* a-In2O3, reaction In-O + H2O → In-OH + H-O of one molecule with one In-O bond, one typical site: 2.19 Å bond, attacked In with 6 O neighbors, leaving O with 4 In neighbors, angles to the bond 98°, 106° and 108°: r2SCAN+rVV10 (remark: this method missed its lab check on reaction energies; a learned potential made the glass; other bonds change too; the search is unsure in glasses with a metal; the molecule falls apart with no barrier; the attacked bond doesn't fully break; counted from a lower form of the glass) ΔGr (T = 25 °C, pi = 1 bar for every gas) 1.32 eV, ΔGr (T = 400 °C, pi = 1 bar for every gas) 1.96 eV, ΔGr (T = 900 °C, pi = 1 bar for every gas) 2.79 eV
* amorphous organosilicate dielectric (SiCOH) with a CH2 bridge fraction of 0.25 (model composition Si32C16O48H32), reaction Si-O + H2O → Si-OH + H-O of one molecule with one Si-O bond, breaking one 1.63 Å bond, chosen for its low saddle-point energy, between an attacked Si with 4 O ligands and a leaving O linking 2 Si at an angle of 134°: r2SCAN+rVV10 (remark: this method missed its lab check on reaction energies; the glass is a bond-switching model) ΔGr (T = 25 °C, pi = 1 bar for every gas) 0.56 eV, ΔGr (T = 400 °C, pi = 1 bar for every gas) 1.16 eV, ΔGr (T = 900 °C, pi = 1 bar for every gas) 1.92 eV
* amorphous SiN:H network in which H makes up 20% of the atoms (Si44N62H26 cell), reaction Si-N + CH3OH → Si-OCH3 + H-N of one molecule with one Si-N bond, attack on Si bonded to 4 N, cleaving one typical 1.76 Å bond to N that links 3 Si, at 120° and 122° to that bond: r2SCAN+rVV10 (remark: this method missed its lab check on reaction energies; the glass is a bond-switching model; the attacked bond doesn't fully break; includes a lasting rearrangement of the glass) ΔGr (T = 25 °C, pi = 1 bar for every gas) 3.03 eV, ΔGr (T = 400 °C, pi = 1 bar for every gas) 3.79 eV, ΔGr (T = 900 °C, pi = 1 bar for every gas) 4.77 eV
* SiCO glass without hydrogen (carbon content 9 at.%, represented by Si42C10O64), reaction Si-O + H2 → Si-H + H-O of one molecule with one Si-O bond, scissile bond 1.68 Å, one site picked for low product energy, Si reaction center bound to 3 O and 1 C, departing O bound to 2 Si at 125° from the scissile bond: r2SCAN+rVV10 (remark: this method missed its lab check on reaction energies; the glass is a bond-switching model) ΔGr (T = 25 °C, pi = 1 bar for every gas) 0.10 eV, ΔGr (T = 400 °C, pi = 1 bar for every gas) 0.55 eV, ΔGr (T = 900 °C, pi = 1 bar for every gas) 1.14 eV
* hydrogenated amorphous silicon carbonitride (SiCN:H) with 39% H (modelled as Si36N22C28H54), reaction Si-CH3 + HBr → Si-Br + CH4 of one molecule with one Si-CH3 bond, at one 1.87 Å bond picked for a low transition state, with the attacked Si bonded to 1 N and 3 C, and the leaving C to 3 H and 1 Si at angles of 111°, 111° and 112° to the bond: r2SCAN+rVV10 (remark: this method missed its lab check on reaction energies; the glass is a bond-switching model) ΔG_rxn (25 °C, gas-phase byproduct, each gas at 1 bar) -1.22 eV, ΔG_rxn (400 °C, gas-phase byproduct, each gas at 1 bar) -1.18 eV, ΔG_rxn (900 °C, gas-phase byproduct, each gas at 1 bar) -1.10 eV
* organosilicate glass (SiCOH) with CH3/Si = 1 (Si22C22O33H66 model), reaction Si-CH3 + HCl → Si-Cl + CH4 of one molecule with one Si-CH3 bond, a single typical 1.84 Å bond between the attacked Si (bound to 3 O, 1 C) and the leaving C (bound to 3 H, 1 Si, angles to the bond 110°, 111°, 112°): r2SCAN+rVV10 (remark: this method missed its lab check on reaction energies; the glass is a bond-switching model) ΔG_rxn (25 °C, gas-phase byproduct, each gas at 1 bar) -1.05 eV, ΔG_rxn (400 °C, gas-phase byproduct, each gas at 1 bar) -1.03 eV, ΔG_rxn (900 °C, gas-phase byproduct, each gas at 1 bar) -0.96 eV
* a-Si2N2O, reaction Si-N + HBr → Si-Br + H-N of one molecule with one Si-N bond, one reaction site picked for a low-lying product, bond length 1.87 Å, first shell of the attacked Si: 1 O and 3 N, of the leaving N: 3 Si at 89° and 153° to the bond: r2SCAN+rVV10 (remark: this method missed its lab check on reaction energies; a learned potential made the glass) ΔGr (T = 25 °C, pi = 1 bar for every gas) -0.28 eV, ΔGr (T = 400 °C, pi = 1 bar for every gas) 0.33 eV, ΔGr (T = 900 °C, pi = 1 bar for every gas) 1.14 eV
* borophosphosilicate glass with three B and two P to 14 Si (modelled as Si28B6P4O75), reaction B-O + HF → B-F + H-O of one molecule with one B-O bond, at one 1.35 Å bond picked for a low transition state, with the attacked B bonded to 3 O, and the leaving O to 1 B and 1 Si at an angle of 155° to the bond: r2SCAN+rVV10 (remark: this method missed its lab check on reaction energies; the glass is a bond-switching model; other bonds change too; the molecule splits at another bond first) ΔGr (T = 25 °C, pi = 1 bar for every gas) -0.37 eV, ΔGr (T = 400 °C, pi = 1 bar for every gas) 0.20 eV, ΔGr (T = 900 °C, pi = 1 bar for every gas) 0.93 eV
* amorphous SiOCN with 11% H (modelled as Si40O40N18C10H14), reaction Si-N + HF → Si-F + H-N of one molecule with one Si-N bond, at one 1.73 Å bond picked for a low transition state, with the attacked Si bonded to 2 O, 1 N and 1 C, and the leaving N to 3 Si at angles of 107° and 135° to the bond: r2SCAN+rVV10 (remark: this method missed its lab check on reaction energies; the glass is a bond-switching model; the attacked bond doesn't fully break) ΔGr (T = 25 °C, pi = 1 bar for every gas) 0.36 eV, ΔGr (T = 400 °C, pi = 1 bar for every gas) 0.95 eV, ΔGr (T = 900 °C, pi = 1 bar for every gas) 1.72 eV
* glassy SiO_x at x = 1.75 (Si40O70 structural model), reaction Si-O + NH3 → Si-NH2 + H-O of one molecule with one Si-O bond, one representative reaction site, 1.63 Å bond, target Si linked to 3 O and 1 Si, leaving-group O linked to 2 Si at 147° to that bond: r2SCAN+rVV10 (remark: this method missed its lab check on reaction energies; the glass is a bond-switching model; other bonds change too; the attacked bond doesn't fully break) ΔGr (T = 25 °C, pi = 1 bar for every gas) 1.66 eV, ΔGr (T = 400 °C, pi = 1 bar for every gas) 2.31 eV, ΔGr (T = 900 °C, pi = 1 bar for every gas) 3.13 eV
* a-SiO2, reaction Si-O + CH3OH → Si-OCH3 + H-O of one molecule with one Si-O bond, breaking one 1.64 Å bond, chosen for its low saddle-point energy, between an attacked Si with 4 O ligands and a leaving O linking 2 Si at an angle of 128°: r2SCAN+rVV10 (remark: this method missed its lab check on reaction energies; a learned potential made the glass) ΔGr (T = 25 °C, pi = 1 bar for every gas) -0.16 eV, ΔGr (T = 400 °C, pi = 1 bar for every gas) 0.47 eV, ΔGr (T = 900 °C, pi = 1 bar for every gas) 1.25 eV
* Si-rich a-SiN:H with 13 at.% H (Si52N56H16 model), reaction Si-N + NH3 → Si-NH2 + H-N of one molecule with one Si-N bond, attack on Si bonded to 4 N, cleaving one typical 1.75 Å bond to N that links 3 Si, at 118° and 127° to that bond: r2SCAN+rVV10 (remark: this method missed its lab check on reaction energies; the glass is a bond-switching model; the attacked bond doesn't fully break) ΔGr (T = 25 °C, pi = 1 bar for every gas) 2.29 eV, ΔGr (T = 400 °C, pi = 1 bar for every gas) 2.92 eV, ΔGr (T = 900 °C, pi = 1 bar for every gas) 3.71 eV
* P-doped amorphous SiO2 (PSG) with eight Si atoms for every P atom (simulation cell Si32P4O74), reaction P=O + H2O → P(OH)-OH of one molecule with one P=O bond, representative site with d(P=O) = 1.45 Å, nearest-neighbour O at 1.45, 1.55, 1.55 and 1.59 Å from the attacked P, =O atom bound to 1 P: r2SCAN+rVV10 (remark: this method missed its lab check on reaction energies; the glass is a bond-switching model) ΔGr (T = 25 °C, pi = 1 bar for every gas) 0.97 eV, ΔGr (T = 400 °C, pi = 1 bar for every gas) 1.61 eV, ΔGr (T = 900 °C, pi = 1 bar for every gas) 2.42 eV
* amorphous GeS2, reaction S-S + HF → S-F + H-S of one molecule with one S-S bond, at one 2.05 Å bond picked for a low transition state and as typical, with the attacked S bonded to 1 S and 1 Ge, and the leaving S to 1 S and 1 Ge at an angle of 100° to the bond: r2SCAN+rVV10 (remark: this method missed its lab check on reaction energies; a learned potential made the glass) ΔGr (T = 25 °C, pi = 1 bar for every gas) 1.62 eV, ΔGr (T = 400 °C, pi = 1 bar for every gas) 2.13 eV, ΔGr (T = 900 °C, pi = 1 bar for every gas) 2.77 eV
* a-HfO2, reaction Hf-O + NH3 → Hf-NH2 + H-O of one molecule with one Hf-O bond, one typical site: 2.2 Å bond, attacked Hf with 6 O neighbors, leaving O with 4 Hf neighbors, angles to the bond 99°, 102° and 105°: r2SCAN+rVV10 (remark: this method missed its lab check on reaction energies; a learned potential made the glass; other bonds change too; the search is unsure in glasses with a metal; the attacked bond doesn't fully break) ΔGr (T = 25 °C, pi = 1 bar for every gas) 2.44 eV, ΔGr (T = 400 °C, pi = 1 bar for every gas) 3.08 eV, ΔGr (T = 900 °C, pi = 1 bar for every gas) 3.88 eV
* a-Zr2Al2O7, reaction Zr-O + H2O → Zr-OH + H-O of one molecule with one Zr-O bond, one representative site: d(Zr–O) = 2.28 Å, attacked Zr neighbors 8 O, leaving O neighbors 2 Al + 2 Zr, ∠Zr–O–X = 99°, 102°, 135° from this bond: r2SCAN+rVV10 (remark: this method missed its lab check on reaction energies; a learned potential made the glass; other bonds change too; the search is unsure in glasses with a metal; the attacked bond doesn't fully break) ΔGr (T = 25 °C, pi = 1 bar for every gas) 2.12 eV, ΔGr (T = 400 °C, pi = 1 bar for every gas) 2.82 eV, ΔGr (T = 900 °C, pi = 1 bar for every gas) 3.72 eV
* amorphous Si4O5N2, reaction Si-O + H2O → Si-OH + H-O of one molecule with one Si-O bond, at one 1.64 Å bond picked for a low transition state, with the attacked Si bonded to 3 O and 1 N, and the leaving O to 2 Si at an angle of 94° to the bond: r2SCAN+rVV10 (remark: this method missed its lab check on reaction energies; a learned potential made the glass) ΔGr (T = 25 °C, pi = 1 bar for every gas) -0.32 eV, ΔGr (T = 400 °C, pi = 1 bar for every gas) 0.27 eV, ΔGr (T = 900 °C, pi = 1 bar for every gas) 1.00 eV
* non-crystalline sp² BN, reaction B-N + H2 → B-H + H-N of one molecule with one B-N bond, attack on B bonded to 3 N, cleaving one typical 1.46 Å bond to N that links 3 B, at 119° and 129° to that bond: r2SCAN+rVV10 (remark: this method missed its lab check on reaction energies; the glass is a bond-switching model; the attacked bond doesn't fully break) ΔGr (T = 25 °C, pi = 1 bar for every gas) 1.39 eV, ΔGr (T = 400 °C, pi = 1 bar for every gas) 1.91 eV, ΔGr (T = 900 °C, pi = 1 bar for every gas) 2.62 eV
* a-TiO2, reaction Ti-O + H2 → Ti-H + H-O of one molecule with one Ti-O bond, attack on Ti bonded to 6 O, cleaving one typical 1.92 Å bond to O that links 3 Ti, at 97° and 155° to that bond: r2SCAN+rVV10 (remark: this method missed its lab check on reaction energies; a learned potential made the glass; the search is unsure in glasses with a metal; reducing the cations instead may be far more favourable; the attacked bond doesn't fully break) ΔGr (T = 25 °C, pi = 1 bar for every gas) 1.84 eV, ΔGr (T = 400 °C, pi = 1 bar for every gas) 2.35 eV, ΔGr (T = 900 °C, pi = 1 bar for every gas) 3.03 eV
* carbon-doped oxide (SiCOH) with two CH3 for every three Si (amorphous Si27C18O45H54 model), reaction Si-CH3 + H2 → Si-H + CH4 of one molecule with one Si-CH3 bond, 1.84 Å bond selected for a low-energy activated complex, first shell of 3 O and 1 C for the attacked Si, 3 H and 1 Si for the leaving C, Si–C–neighbor angles 110°, 111°, 112°: r2SCAN+rVV10 (remark: this method missed its lab check on reaction energies; the glass is a bond-switching model) ΔG_rxn (25 °C, gas-phase byproduct, each gas at 1 bar) 0.12 eV, ΔG_rxn (400 °C, gas-phase byproduct, each gas at 1 bar) 0.08 eV, ΔG_rxn (900 °C, gas-phase byproduct, each gas at 1 bar) 0.08 eV
* a-Sc2O3, reaction Sc-O + H2O → Sc-OH + H-O of one molecule with one Sc-O bond, one scissile bond of 2.02 Å selected for a low-lying transition state, with 6 O around the target Sc and 3 Sc around the leaving O, whose other bonds are at 98° and 123° to it: r2SCAN+rVV10 (remark: this method missed its lab check on reaction energies; a learned potential made the glass; other bonds change too; the search is unsure in glasses with a metal; the attacked bond doesn't fully break) ΔGr (T = 25 °C, pi = 1 bar for every gas) -0.17 eV, ΔGr (T = 400 °C, pi = 1 bar for every gas) 0.49 eV, ΔGr (T = 900 °C, pi = 1 bar for every gas) 1.33 eV
* hydrogenated amorphous silicon, with 10% H (modelled as H12Si108), reaction Si-H + HF → Si-F + H2 of one molecule with one Si-H bond, at one 1.49 Å bond picked for a low transition state, with the attacked Si bonded to H at 1.49, H at 1.49, Si at 2.30 and Si at 2.30 Å, and the leaving H to Si at 1.49 Å, the 1st of 2 such: r2SCAN+rVV10 (remark: this method missed its lab check on reaction energies; a learned potential made the glass; some cells of the glass have a lower form) ΔG_rxn (25 °C, gas-phase byproduct, each gas at 1 bar) -1.06 eV, ΔG_rxn (400 °C, gas-phase byproduct, each gas at 1 bar) -0.98 eV, ΔG_rxn (900 °C, gas-phase byproduct, each gas at 1 bar) -0.91 eV
* fluorine-doped silicate glass (SiOF) with 7 at% F (Si36F8O68 supercell), reaction Si-F + HCl → Si-Cl + HF of one molecule with one Si-F bond, for one representative 1.58 Å bond, attacked Si with Si–F 1.58 Å and Si–O 1.60, 1.60 and 1.63 Å, leaving F bonded to 1 Si: r2SCAN+rVV10 (remark: this method missed its lab check on reaction energies; the glass is a bond-switching model) ΔG_rxn (25 °C, gas-phase byproduct, each gas at 1 bar) 0.66 eV, ΔG_rxn (400 °C, gas-phase byproduct, each gas at 1 bar) 0.66 eV, ΔG_rxn (900 °C, gas-phase byproduct, each gas at 1 bar) 0.67 eV
* amorphous Zn2SiO4, reaction Zn-O + H2O → Zn-OH + H-O of one molecule with one Zn-O bond, at one 1.88 Å bond picked for a low transition state, with the attacked Zn bonded to 5 O, and the leaving O to 1 Si and 1 Zn at an angle of 145° to the bond: r2SCAN+rVV10 (remark: this method missed its lab check on reaction energies; a learned potential made the glass; other bonds change too; the search is unsure in glasses with a metal; the molecule falls apart with no barrier; includes a lasting rearrangement of the glass; includes a settling of the glass itself) ΔGr (T = 25 °C, pi = 1 bar for every gas) -0.76 eV, ΔGr (T = 400 °C, pi = 1 bar for every gas) -0.11 eV, ΔGr (T = 900 °C, pi = 1 bar for every gas) 0.72 eV